YZr8 (I4/mmm); r²SCAN; bulk modulus: 77 GPa